First-principles data

## monoclinic TaWSe3S (space group Pm)
LDA (VWN) results
density of states within about 0.2 eV of the Fermi energy: 0.513 states/eV per atom

## trigonal NaLi2YSb2 (space group P-3m1)
DFT-LDA results
density of states within about 0.2 eV of the Fermi energy: 0.068 states/eV per atom

## orthorhombic ZrZn5 (space group Cmmm)
HISS results
density of states within about 0.2 eV of the Fermi energy: 0.297 states/eV per atom
Voigt–Reuss–Hill shear modulus: 56.64 GPa
Hill-averaged Young's modulus: 141.8 GPa
ν_H: 0.252
polycrystalline longitudinal sound velocity: 4.855 km s⁻¹
polycrystalline transverse sound velocity: 2.797 km s⁻¹

## tetragonal Ta8Al (space group I4/mmm), (001) in-plane biaxial strain of +1%
DFT (r2SCAN) results
density of states within about 0.2 eV of the Fermi energy: 0.995 states/eV per atom
total energy per atom referenced to zero strain: 2.373 meV atom⁻¹
average of the two in-plane principal stresses (tension taken as positive): 1.878 GPa